Calculated properties

| Formula | Case | Method | Remark | q_TS(Cu) of the reacting atom (Bader) [e] | q_TS(C) of the reacting atom (Bader) [e] | q_TS(F) of the reacting atom (Bader) [e] |
|---|---|---|---|---|---|---|
| Cu (110) surface, no adsorbates | etch step CH3F(g) → CH3 (on 2 Cu) + F (on 2 Cu) (CH3F breaking its C-F bond), surface unit cell of 1.08 nm² | r²SCAN+rVV10 | its electronic state is in doubt | 0.25 | 0.00 | -0.69 |